Simulation summary

an isolated pair of neutral Li and Mg atoms, lowest electronic state found, classical scattering by the repulsive part of the potential, by centre-of-mass energy by scalar-relativistic r²SCAN (remark: not checked against measurements) => diffusion cross section at 100 eV 1.31 Å², diffusion cross section at 300 eV 0.592 Å², diffusion cross section at 1000 eV 0.184 Å², diffusion cross section at 3000 eV 0.0557 Å²
free pair of neutral oxygen and cadmium atoms, vs. Ecm, classical scattering on the repulsive part of V(r), lowest state found by scalar-relativistic PBE0 (remark: not checked against measurements) => diffusion cross section at 100 eV 2.86 Å², diffusion cross section at 300 eV 1.69 Å², diffusion cross section at 1000 eV 0.856 Å², diffusion cross section at 3000 eV 0.391 Å²
free pair of neutral chlorine and niobium atoms, vs. Ecm, classical scattering on the repulsive part of V(r), lowest state found by scalar-relativistic LDA (remark: not checked against measurements) => diffusion cross section at 100 eV 3.92 Å², diffusion cross section at 300 eV 2.40 Å², diffusion cross section at 1000 eV 1.20 Å², diffusion cross section at 3000 eV 0.578 Å²
free pair of neutral silicon and zinc atoms, vs. Ecm, classical scattering on the repulsive part of V(r), lowest state found by scalar-relativistic PBE0 (remark: not checked against measurements) => diffusion cross section at 100 eV 2.99 Å², diffusion cross section at 300 eV 1.78 Å², diffusion cross section at 1000 eV 0.898 Å², diffusion cross section at 3000 eV 0.417 Å²
an isolated pair of neutral Ge and I atoms, lowest electronic state found, classical scattering by the repulsive part of the potential, by centre-of-mass energy by scalar-relativistic MP2 (remark: not checked against measurements) => diffusion cross section at 100 eV 4.85 Å², diffusion cross section at 300 eV 3.03 Å²
free pair of neutral rubidium and indium atoms, vs. Ecm, classical scattering on the repulsive part of V(r), lowest state found by scalar-relativistic r²SCAN (remark: not checked against measurements) => diffusion cross section at 100 eV 5.19 Å², diffusion cross section at 300 eV 3.20 Å², diffusion cross section at 1000 eV 1.79 Å², diffusion cross section at 3000 eV 0.937 Å²
free pair of neutral germanium and rubidium atoms, vs. Ecm, classical scattering on the repulsive part of V(r), lowest state found by scalar-relativistic ωB97M-V (remark: not checked against measurements) => diffusion cross section at 100 eV 4.43 Å², diffusion cross section at 300 eV 2.64 Å², diffusion cross section at 1000 eV 1.42 Å², diffusion cross section at 3000 eV 0.747 Å²
free pair of neutral potassium and tellurium atoms, vs. Ecm, classical scattering on the repulsive part of V(r), lowest state found by scalar-relativistic ωB97M-V (remark: not checked against measurements) => diffusion cross section at 100 eV 4.93 Å², diffusion cross section at 300 eV 2.89 Å², diffusion cross section at 1000 eV 1.44 Å², diffusion cross section at 3000 eV 0.706 Å²
free pair of neutral silicon and manganese atoms, vs. Ecm, classical scattering on the repulsive part of V(r), lowest state found by scalar-relativistic r²SCAN (remark: not checked against measurements) => diffusion cross section at 100 eV 2.97 Å², diffusion cross section at 300 eV 1.77 Å², diffusion cross section at 1000 eV 0.833 Å², diffusion cross section at 3000 eV 0.377 Å²
free pair of neutral argon and titanium atoms, vs. Ecm, classical scattering on the repulsive part of V(r), lowest state found by scalar-relativistic r²SCAN (remark: not checked against measurements) => diffusion cross section at 100 eV 3.46 Å², diffusion cross section at 300 eV 1.96 Å², diffusion cross section at 1000 eV 0.941 Å², diffusion cross section at 3000 eV 0.421 Å²
free pair of neutral carbon and neon atoms, vs. Ecm, classical scattering on the repulsive part of V(r), lowest state found by scalar-relativistic r²SCAN (remark: not checked against measurements) => diffusion cross section at 100 eV 1.35 Å², diffusion cross section at 300 eV 0.719 Å², diffusion cross section at 1000 eV 0.288 Å², diffusion cross section at 3000 eV 0.0954 Å²
free pair of neutral helium and yttrium atoms, vs. Ecm, classical scattering on the repulsive part of V(r), lowest state found by scalar-relativistic ωB97M-V (remark: not checked against measurements) => diffusion cross section at 100 eV 1.68 Å², diffusion cross section at 300 eV 0.815 Å², diffusion cross section at 1000 eV 0.307 Å², diffusion cross section at 3000 eV 0.105 Å²
free pair of neutral bromine and silver atoms, vs. Ecm, classical scattering on the repulsive part of V(r), lowest state found by scalar-relativistic ωB97M-V (remark: not checked against measurements) => diffusion cross section at 100 eV 4.58 Å², diffusion cross section at 300 eV 2.98 Å², diffusion cross section at 1000 eV 1.68 Å², diffusion cross section at 3000 eV 0.876 Å²
free pair of neutral manganese and lutetium atoms, vs. Ecm, classical scattering on the repulsive part of V(r), lowest state found by scalar-relativistic PBE0 (remark: not checked against measurements) => diffusion cross section at 100 eV 3.81 Å², diffusion cross section at 300 eV 2.50 Å², diffusion cross section at 1000 eV 1.47 Å², diffusion cross section at 3000 eV 0.813 Å²
free pair of neutral yttrium and iridium atoms, vs. Ecm, classical scattering on the repulsive part of V(r), lowest state found by scalar-relativistic CCSD(T) (remark: not checked against measurements; less sure, as one determinant describes the pair poorly) => diffusion cross section at 1000 eV 1.93 Å²
an isolated pair of neutral Co and Mo atoms, lowest electronic state found, classical scattering by the repulsive part of the potential, by centre-of-mass energy by scalar-relativistic r²SCAN (remark: not checked against measurements) => diffusion cross section at 100 eV 3.59 Å², diffusion cross section at 300 eV 2.34 Å², diffusion cross section at 1000 eV 1.36 Å², diffusion cross section at 3000 eV 0.726 Å²